First-principles data

At the time-dependent LDA level, LiBeAs in No. 129 shows a main peak of electron energy loss by TDDFT of 16.5 eV.
At the time-dependent r2SCAN level, ThUC$_{2}$ in No. 166 shows a main peak of electron energy loss by TDDFT of 32.4 eV.
According to time-dependent LDA, cubic perovskite cesium magnesium chloride in No. 221 has a main peak of electron energy loss by TDDFT of 21.7 eV.
According to time-dependent LDA, Zr$_{2}$Re$_{4}$Os$_{3}$ in No. 71 has a main peak of electron energy loss by TDDFT of 26.3 eV.
According to time-dependent LDA, Li$_{3}$S in No. 176 has a main peak of electron energy loss by TDDFT of 15.8 eV.
At the time-dependent LDA level, LiHS (lithium hydrosulfide) in No. 129 shows a main peak of electron energy loss by TDDFT of 17.1 eV.
At the time-dependent LDA level, La2EuAl2O7 in I4/mmm shows a main peak of electron energy loss by TDDFT of 31.3 eV.
According to time-dependent r2SCAN, LiNbO3-type magnesium metasilicate has a main peak of electron energy loss by TDDFT of 26.1 eV.
At the time-dependent LDA level, MgOsB4 in Cmmm shows a main peak of electron energy loss by TDDFT of 22.3 eV.
At the time-dependent LDA level, ReTcB$_{4}$ in No. 187 shows a main peak of electron energy loss by TDDFT of 27.4 eV.
According to time-dependent LDA, Li2GeS3 in Cmc21 has a main peak of electron energy loss by TDDFT of 17.8 eV.
According to time-dependent LDA, Re$_{3}$BeAlSi$_{4}$ in No. 1 has a main peak of electron energy loss by TDDFT of 22.5 eV.
According to time-dependent LDA, Mo$_{2}$H in No. 162 has a main peak of electron energy loss by TDDFT of 25.2 eV.
According to time-dependent r2SCAN, Li$_{2}$Mo$_{3}$Ir$_{15}$ in No. 12 has a main peak of electron energy loss by TDDFT of 30.7 eV.
According to time-dependent r2SCAN, Mo$_{2}$B$_{7}$ in No. 164 has a main peak of electron energy loss by TDDFT of 25.7 eV.
According to time-dependent LDA, KGdS4 in P4/nbm has a main peak of electron energy loss by TDDFT of 18.7 eV.